tetragonal Sr<sub>2</sub>SbCl (space group I4<sub>1</sub>/amd)
functional: DFT (r2SCAN)
modulus of rigidity (G): 18 GPa
Young's modulus: 45 GPa

triclinic AgZn<sub>3</sub>GaS<sub>5</sub> (silver zinc gallium sulfide) (space group P1)
functional: DFT (r2SCAN)
ΔE<sub>f</sub>: -0.83 eV/atom

chalcopyrite lithium gallium telluride
functional: a fit to the RPA's screening (on r2SCAN's bands)
screening wavenumber: 1.12 Å⁻¹

SrCu2O2 (space group I41/amd), (100) surface
functional: DFT (r2SCAN)
E<sub>surf</sub>: 0.74 J m-2

monoclinic hafnium tetrafluoride (HfF<sub>4</sub>) (space group C2/c)
functional: r2SCAN with the gap of HSE06, with independent particles
extinction coefficient κ of the film at a wavelength of 193 nm: 0.00
index of refraction of the film at 193 nm: 1.70

monoclinic MnSn(PO<sub>4</sub>)<sub>2</sub> (space group P2<sub>1</sub>/m)
functional: r2SCAN+U
density ρ: 4.07 g/cm^3
E<sub>compound</sub> − E<sub>competing</sub> phases: 32 meV per atom

monoclinic MnTi<sub>2</sub>S<sub>6</sub> (manganese titanium sulfide) (space group C2/m)
functional: r2SCAN+rVV10, harmonic
lowest zone-centre optical mode frequency calculated with r2SCAN (negative if imaginary): 93 cm⁻¹
highest Γ-point phonon frequency without LO-TO splitting (r2SCAN): 375 cm⁻¹
min. cell-doubling phonon freq. (r2SCAN, imaginary as negative): 22 cm⁻¹
frequency of the most unstable phonon mode from r2SCAN (negative, or 0 if all modes are stable): 0 cm⁻¹
maximum phonon wavenumber at the r2SCAN level: 389 cm⁻¹
average phonon frequency (r2SCAN): 235 cm⁻¹

CsPb12 (space group R-3)
functional: DFT (r2SCAN)
average volume per atom: 33.4 Å^3/atom